Computed values

Formula & Symmetry & System & Theory & Remark & Result \\
\hline
α-cristobalite SiO2(101) with 4.9 single silanols per nm² & - & band of the Si-O stretch of OH bonded to Si (mixed with the bend of OH bonded to Si; motion of the slab's own bonds; 7 modes per cell) at the reacting site before the step O-SiMe3* + WF6 → O-WF5* + SiMe3F (earlier: SiMe3(NMe2) binds at O-H and loses NMe2 as HNMe2), 1.6 nm² cell & rev-vdW-DF2 & such values missed their lab check in r2SCAN+rVV10 & harmonic wavenumber (intensity-weighted mean) 896 cm-1 \\
Cr at the coincidence interface of Mo(110) with Si-terminated 3C-SiC(111) & - & most stable site, one solute atom per 0.84 nm², matched at 6:5 surface cells, rotated by 19.5°, SiC strained by 2.3% and 0.2% & DFT (r2SCAN) & an idealized interface, with no sites tried inside the SiC & shortest Cr-Mo distance from the solute 2.46 Å; shortest Cr-C distance from the solute 2.46 Å; shortest Cr-Si distance from the solute 2.54 Å; Bader charge of the Cr solute 0.57 e; Hirshfeld magnetic moment of the Cr solute 2.93 μB; Voronoi volume of the Cr solute 16.8 Å³ \\
MgZnSe₂ & P4̄m2, tetragonal & Zr atom occupying a Mg lattice site (Zr_Mg), ordered phase of the alloy & DD-RSH-CAM & less sure for a partly filled d or f shell & transition level above valence band (+2/+1) 1.88 eV; transition level below conduction band (+2/+1) 1.87 eV; transition level above valence band (+1/0) 3.03 eV; transition level below conduction band (+1/0) 0.72 eV \\
β-Si₃N₄(0001) (NH₂: 6.0 nm⁻², NH: 6.0 nm⁻²) & - & band of the rock of NH2 bonded to Si (4 modes per cell) at the reacting site before the step N-H* + Hf(MeCp)2Me(OMe) → N-Hf(MeCp)2(OMe)* + CH4, 1.5 nm² supercell & DFT (PBEsol) & not checked against measurements & infrared intensity (per cell, field normal to the surface) 3.6 km/mol \\
SiC (carborundum) & F4̄3m, cubic & interstitial boron at the 90° Shockley partial with an carbon core, Burgers vector 1/6⟨112⟩, line along ⟨110⟩, glide plane (111), core structure: glide set, with the double-period reconstruction, one defect per 12.3 Å of line & HSE06 on r2SCAN geometries & the same calculation in r2SCAN missed its lab check in Si & binding energy to the dislocation (positive if they attract, Fermi level 0.55 eV above the valence band) 3.08 eV; binding energy to the dislocation (positive if they attract, Fermi level 2.23 eV above the valence band) 6.11 eV \\
rutile titanium(IV) oxide & - & O vacancy (V_O), charge 0, spin 1, about C1 symmetry, nucleus: O with 3 Ti at 1.87 to 2.00 Å, 9.32 Å from the atom with the most spin & r2SCAN on HSE06 geometries & in a test radical the isotropic part was over 25% off the all-electron value & isotropic ¹⁷O hyperfine coupling a 2.44 MHz; axial ¹⁷O hyperfine coupling b (A∥ = a + 2b) -1.27 MHz \\
initially bare HfN(100), after adsorbing 1.2 F per nm² & - & removal of one surface atom as HfF(g), 0.81 nm² cell & r2SCAN+rVV10 & not checked against measurements; an upper bound & removal energy (at the easiest site found, with any ligands taken from the surface) 8.13 eV \\
wurtzite-phase Zn₀.₆₇Mg₀.₃₃O (0001) layer between two grounded Si-terminated NiSi₂ (111) contacts & - & N = 8 cation planes, ordered alloy, minority cation in zigzag chains, fluorite-type NiSi₂ strained to the film, abrupt monodomain model & r2SCAN+rVV10 & not checked against measurements; carriers spilled into the film in r2SCAN+rVV10, so barriers and fields reflect a pinned band edge, not the interface & out-of-plane polarization in the film's middle as a share of the bulk's 100 % \\
gaseous SnMe2(iPr) & - & name: isopropyldimethyltin & binary-encounter-Bethe (BEB) theory on G0W0 levels//ωB97X-D3(BJ) & not checked against measurements & total electron-impact ionization cross section at 50 eV 20.0 Å²; total electron-impact ionization cross section at 70 eV 20.5 Å²; total electron-impact ionization cross section at 100 eV 19.4 Å²; total electron-impact ionization cross section at 200 eV 14.8 Å²; total electron-impact ionization cross section at 500 eV 8.43 Å²; total electron-impact ionization cross section at 1000 eV 5.04 Å² \\
amorphous In-Ga oxide (In:Ga = 2:1) & - & In atom (bonded to 5 O at 2.03 to 2.18 Å), defect-free, quenched sample 5 & LAK on r2SCAN geometries & such values missed their lab check, which had only other elements; a learned potential made the glass & quadrupole coupling C_Q of ¹¹⁵In -167 MHz \\
amorphous In-Zn oxide (In:Zn = 1:5) & - & O atom (bonded to 4 Zn; 2.70 Å from the defect) at an O vacancy holding one H (charge -1; as H on metal; the missing O was bonded to 2 In and 1 Zn; nearest metals In at 1.7 Å, Zn at 1.8 Å, In at 2.6 Å, Zn at 2.8 Å and In at 3.0 Å) & LAK on r2SCAN geometries & such values missed their lab check; a learned potential made the glass; it may ionize in a larger cell; metals trap two of the electrons, and in HSE06 such forms are almost never as stable as charge +1; the sign means little, as η is near 1 & quadrupole coupling C_Q of ¹⁷O -1.82 MHz \\
Zn on Cu's site in amorphous Cu50Zr50 & - & mean over sites & PBEsol on r2SCAN geometries & not checked against measurements; a learned potential made the glass & substitution energy (against bulk Zn and bulk Cu) -0.11 eV \\
magnesium at the coincidence-lattice interface of molybdenum (110) with the (0001) face of β-phase Si₃N₄ & - & interfacial solute density of one atom per 1.05 nm², 15:2 surface cells in coincidence at 19.5°, Si₃N₄ side strained by 3.6% and 1.5% & DFT (PBEsol) & the same calculation in r2SCAN missed its lab check; an idealized interface, with no sites tried inside the Si3N4; the fracture surfaces are metastable; the parted face has a broken bond, near which the guest sits; includes a transfer of charge that parted faces wouldn't have & Rice-Wang change in the work of separation per solute atom (negative if embrittling) (solute on the Si3N4 fracture surface) -2.67 eV \\
Ge(110) with one H on every top Ge atom after H→Br exchange of 2.2 per nm² & - & surface unit cell of 1.36 nm² & HSE06//r2SCAN+rVV10 & r2SCAN+rVV10 missed its lab check on level shifts & highest occupied level of the slab's upper half (relative to vacuum) -5.26 eV; lowest unoccupied level of the slab's upper half (relative to vacuum) -3.84 eV \\
NHN(ads) on Ir(100) & - & - & RPBE//rev-vdW-DF2 & the same calculation in rev-vdW-DF2 missed its lab check & formation energy (against NH3(g) and H2(g)) 1.62 eV \\
clean β-Ga₂O₃(010) surface & - & O atom (bonded to Mo) of intact adsorbed MoO2Cl2, adsorbate coverage of 0.73 per nm² & r2SCAN ΔSCF on r2SCAN+rVV10 geometries & its lab check passed, but had no case like this; the surface is metastable, as it has a lower form; at best metastable, as a reacted form is lower & initial-state part of the O 1s shift (relative to the substrate's own line) 1.25 eV \\
GeH(GeH₃)₂-GeH₃ + ClO⁻ reaction (aqueous Ge-Ge oxidation, cluster model of Ge) & - & extra explicit H2O: 3, etchant: 1 mol/L, mechanism: one-step oxidation & LC-ωPBE-D3(BJ)/SMD//B3LYP-D4 & this method missed its lab check; only the oxidant's O transfer was searched, and its Cl transfer may be much faster; ωB97M-V's barriers for Ge and SiGe are far above those from measured etch rates & Gibbs energy barrier at 25 °C (largest rise from the reactants or any minimum reached first) 150.4 kJ/mol; log10 of the Eyring rate per bond in s⁻¹ (25 °C, 1 mol/L of etchant) -13.6 \\
diffusion of the interstitial Cu along the Σ11 (113)[1-10] symmetric tilt grain boundary in rock-salt TiN & - & - & RPBE & not checked against measurements & segregation energy from the same defect in bulk TiN (negative if bound) -6.89 eV \\
2H-aluminium nitride & - & complex formed by the N vacancy and a Be atom occupying an Al lattice site (V_N–Be_Al), total magnetic moment 0 μB for q = +2 and 1 μB for q = +1 & hybrid DFT (HSE06) & such values missed their lab check & emission width at 0 K (electron capture at charge +2) 0.55 eV \\
amorphous oxide with a metal composition of In:Ga:Zn = 5:1:6 & - & O atom (bonded to 2 In and 2 Ga; to 1 In and 2 Ga without the defect; 2.52 Å from the defect) at an O vacancy with one H 2.7 Å away (charge -1; as H on metal; the missing O was bonded to 2 In and 2 Zn; the metals nearest to the vacant site are In at 1.7 Å, Zn at 1.9 Å, In at 2.0 Å, Zn at 2.7 Å and Ga at 3.6 Å) & LAK on r2SCAN geometries & such values missed their lab check; a learned potential made the glass; it may ionize in a larger cell; metals trap two of the electrons, and in HSE06 such forms are almost never as stable as charge +1 & quadrupole coupling C_Q of ¹⁷O -2.97 MHz \\
reaction MoO2(acac)2* → MoO2(CH3C(O)CC(CH3)O)(acac)* + H* on Mo(110) precovered with 24.0 B per nm² & - & 1.75 nm² cell, acac: acetylacetonate & harmonic transition-state theory on RPBE//rev-vdW-DF2 & a ligand has nearly left the adsorbed molecule; the barrier may be too high, as the path starts above the reactants' lowest state; the search may have missed a lower arrangement of the layer; may be too fast, as any rise to the separated fragments isn't counted & log10 of the forward rate constant in s⁻¹ (200 °C) -6.8; log10 of the forward rate constant in s⁻¹ (300 °C) -3.3; log10 of the forward rate constant in s⁻¹ (400 °C) -0.9 \\
initially clean (100) surface of ZrN after 9.5 N per nm² have each been replaced by 3 F & - & surface unit cell of 0.84 nm² & r2SCAN+rVV10 & a rebuilt layer, which a real surface needn't reach; its electronic state is in doubt & mean Bader charge before the modification (lifted surface Zr bonded to 6 F of the added atoms) 2.00 e; mean Bader charge after the modification (lifted surface Zr bonded to 6 F of the added atoms) 2.86 e \\
the reaction CoH(PF3)4* → CoH(PF3)3* + PF3* on Si-terminated CoSi2(111) precovered with 6.1 Co per nm² & - & 1.49 nm² cell & harmonic transition-state theory on RPBE//rev-vdW-DF2 & the program warned about an electronic state; no saddle, as the path falls straight to the products; may be too fast, as any rise to the separated fragments isn't counted; further bonds break past the saddle & log10 of the reaction probability per collision from the gas (300 °C) -17.5 \\
non-crystalline In-Ga oxide of metal composition In:Ga = 1:5 & - & O atom (neighbours Ga at 1.88 Å (which has 4 O), Ga at 1.89 Å (4 O), Ga at 1.98 Å (4 O); 2.21 Å from the defect) at an O vacancy (charge +2; the missing O was bonded to 1 In and 2 Ga; nearest metals Ga at 2.1 Å, Ga at 2.4 Å, In at 2.5 Å, Ga at 3.6 Å and Ga at 3.6 Å), broadening of 1 eV, energy axis shifted so the ZnO peak matches experiment & LAK with a full core hole on r2SCAN geometries & such values missed their lab check; a learned potential made the glass; includes a lasting rearrangement of the glass & onset of the O K-edge absorption (where the cross-section reaches 0.25 Mb) 532.40 eV; centroid of the O K-edge absorption (over 528 to 548 eV) 538.15 eV; peak energy of the O K-edge absorption (1st of 2 peaks) 533.6 eV; peak energy of the O K-edge absorption (2nd of 2 peaks) 538.3 eV \\
Si dangling bond back-bonded to two Si and one O near the HfO₂/Si(001) interface & - & 0.6 Å into the Si from interface 2, the lower (001) face of Si against HfO2, total charge -1, reaction: Si-H → H in one of that atom's back bonds & HISS & one path at one site in one model; a carrier stays in the bands, so the reacting atoms have another charge; the same calculation in HSE06 missed its lab check & forward barrier 2.29 eV; reverse barrier 0.17 eV; reaction energy (final less initial state) 2.13 eV \\
OH⁻-induced splitting of Sc(OH)F(H₂O)-OSc(OH)₂(H₂O) (Sc₂O₃ model cluster) at its Sc–O bond under aqueous conditions & - & hydrolysis in 1 M etchant with 3 extra explicit solvent waters & ωB97M-V/SMD//B3LYP-D4 & this method missed its lab check; includes the metal's uptake of water; the metal may hold too few waters; forms with a further bridge, which can be much lower, were left out & Gibbs energy of the transition state relative to the separated reactants (Sc-O breaks, 25 °C) -64.2 kJ/mol; Gibbs energy of the product complex relative to the separated reactants (25 °C) -77.7 kJ/mol \\
clean hexagonal La₂O₃(0001) surface after substitution of 7.5 O nm⁻² by 2 F each & - & removal of one surface atom as LaF3(g), surface unit cell of 1.20 nm² & HSE06//r2SCAN+rVV10 & not checked against measurements; a rebuilt layer, which a real surface needn't reach; an upper bound & removal energy (at the easiest site found, with any ligands taken from the surface) 7.04 eV \\
solid Y(thd)3(C7H10N2) (C7H10N2 has SMILES CN(C)c1ccncc1) & - & molecular crystal, space group P21, 2 formula units per primitive cell, hypothetical packing copied from the Tb analogue & rev-vdW-DF2 & - & mean Y-O bond length 2.288 Å; mean Y-N bond length 2.503 Å; shortest intermolecular C-H contact 2.69 Å; shortest intermolecular H-H contact 2.13 Å; shortest intermolecular C-C contact 3.39 Å; shortest intermolecular Y-C contact 4.26 Å \\
non-crystalline Ga-Zn oxide of metal composition Ga:Zn = 5:1 & - & H atom (of a hydroxyl; nearest O at 0.968 and 2.68 Å; its O has Ga at 1.89 Å (which has 4 O), Ga at 1.94 Å (4 O)) at interstitial H (charge +1; as a hydroxyl; nearest metals Ga at 2.5 Å, Ga at 2.6 Å, Ga at 3.1 Å, Ga at 3.4 Å and Ga at 3.5 Å) & LAK on r2SCAN geometries & such values missed their lab check, which had only other elements; a learned potential made the glass & quadrupole coupling C_Q of ²H 0.293 MHz; field-gradient asymmetry η 0.09 \\
O vacancy in the interfacial region of orthorhombic Hf₀.₅Zr₀.₅O₂(100) on amorphous Al₂O₃ & - & distance to interface 2 = 1.9 Å, in a-Al₂O₃, Al coordination number 3 & hybrid DFT (HSE06) & one site in one model; a metastable level; not converged with the cell's size; a lower structure may be missing; this method missed its lab check & transition level above valence band of orthorhombic Hf0.5Zr0.5O2 (+2/+1) 4.67 eV; transition level below conduction band of orthorhombic Hf0.5Zr0.5O2 (+2/+1) 0.90 eV; transition level above valence band of amorphous Al2O3 (+2/+1) 4.26 eV; transition level below conduction band of amorphous Al2O3 (+2/+1) 1.18 eV \\
the reaction Ru(C2H5)Cp(CO)2* → Ru(C2H4)Cp(CO)2* + H* on Ru(10-15) precovered with 8.9 NH per nm² & - & 1.69 nm² cell & optB88-vdW//rev-vdW-DF2 & the same calculation in rev-vdW-DF2 missed its lab check on clean surfaces' barriers & activation barrier from the adsorbed reactant 0.86 eV; energy of the transition state relative to the gas-phase reactant -0.69 eV \\
monoclinic hafnium(IV) oxide & - & Pd atom occupying a Hf lattice site (Pd_Hf), charge +2, spin 1, about C1 symmetry, nucleus: O with 3 Hf at 2.06 to 2.12 Å, 4.68 Å from the atom with the most spin & r2SCAN on HSE06 geometries & - & quadrupole coupling eQVzz/h of ¹⁷O -1.14 MHz; net spin on the atom (in its Voronoi cell) 0.113 electrons \\